DFT results

PET-MAD-S 1.6 (machine-learned potential) gives Pb2SnS2Te (P3m1) (remark: without LO-TO splitting) a highest zone-center phonon of 217 cm-1.
DFT-PBEsol gives Al₆Ba₄O₁₂Te (No. 217) (remark: doubtful) a hole mass (harmonic mean over directions) of 2.076 m_e.
DFT-PBEsol gives LiZrCoSi (F-43m) (on the lattice of LiZrIrSi) a hole mass (harmonic mean over directions) of 1.297 m_e, a shear modulus (Hill average) of 56.79 GPa, a Young's modulus (Hill average) of 140.4 GPa, an elastic constant C11 of 160.2 GPa and an elastic constant C12 of 53.12 GPa.
SevenNet-l3i5 (machine-learned potential) predicts that Co₃FeNi₆Pd₄ (No. 6) has a bulk modulus of 167 GPa.